DFT results

Crystal & Symmetry & System & Method & Remark & Result \\
\hline
TaCo8 & I4/mmm & (110) surface, 10.6 Å film & DFT (PBEsol) & - & mean density of states in a window of roughly ±0.2 eV centred on EF 1.150 states/eV per atom; spin polarization near EF -67.93 %; maximum atom-resolved spin moment 1.554 Bohr magnetons \\
Ca-Mg-Cu compound Ca2Mg2Cu & R-3m, #166 & (11-20) surface plane, 7.8 Å thick film & HISS & doubtful: it includes the strain energy of another functional's geometry & surface energy 0.66 J m-2 \\
Y-Zr-Ru compound YZr4Ru5 & P4/mmm, #123 & (110) surface plane, 4.6 Å thick film & BEEF-vdW & doubtful: it includes the strain energy of another functional's geometry & surface energy 1.92 J m-2 \\
Cu2HgSiS4 & Pmn21, #31 & Au substitutional on Si, 1 of 4 replaced & HSE06 hybrid DFT & doubtful: the run may have ended in a false, metastable or unconverged electronic or spin state & calculated energy gap between occupied and unoccupied states 0.000 eV \\